Crystal  Case  Method  Remark  Computed widest band gap in the vicinity of the Fermi level [eV]  Computed electronic gap between occupied and empty levels [eV]  experimental value
KCl  O-for-Cl substitution (O_Cl), dopant: O, 12.5%  HSE06 hybrid DFT  doubtful: the run may have ended in a false, metastable or unconverged electronic or spin state  2.540  2.454  undoped KCl (NaCl structure, Fm-3m): band gap 8.5 eV (approximate value)